[scalar-relativistic MP2] an isolated pair of neutral Rb and Cs atoms, lowest electronic state found, spin-unrestricted (remark: unlike r2SCAN's): net number of unpaired spins at a separation of 0.6 Å = 4, net number of unpaired spins at a separation of 1.3 Å = 2, net number of unpaired spins at a separation of 1.5 Å = 0.00
[r2SCAN+rVV10] Ba-doped SrTiO₃ perovskite (3 Ba replacing Sr per 4 f.u.), lowest arrangement found, (110) film at -2% biaxial strain, space group Pmm2, pseudocubic axes a ≤ b (remark: not checked against measurements; for one orientation of the dopants): a-axis lattice constant = 3.965 Å, unit-cell edge length b = 3.965 Å, lattice parameter c = 3.899 Å, volume per formula unit = 61.26 Å³, avg. ∠M–X–M (X = anion linking MX₆ octahedra) = 173.8 degrees, max. cell-angle deviation from 90° = 1.9 degrees